1. EuAg$_4$Cd$_8$ (No. 139): PBE+U magnetic moment per atom 0.56 μ_B/atom
2. CdI2-type SiS$_2$: LDA (remark: doubtful: it includes the strain energy of another functional's geometry) relative total energy (Ibam phase taken as zero) -17.41 meV/atom
3. Al$_8$Se$_7$S (No. 8): PBE+D3(BJ) cell volume per atom 24.1 Å3/atom
4. TiWO5 (I4mm): HSE03 calculated E$_{gap}$ 1.76 eV
5. alpha-Si3N4 (P31c), -1.5% biaxial strain in the (0001) plane: PBE average in-plane stress (tensile positive) -7.216 GPa
6. cotunnite-type MgH$_2$: PW91 ΔH$_f$ -0.19 eV per atom [measured: MgH2 (rutile, P42/mnm): formation enthalpy = -75 kJ/mol]
7. SnGeO$_4$ (No. 65), P = 7.5 GPa: r2SCAN+rVV10 lowest zone-centre optic mode frequency (negative when imaginary) 97.43 1/cm
8. TiV (R-3m): MEAM (force field) bulk elastic modulus 109 GPa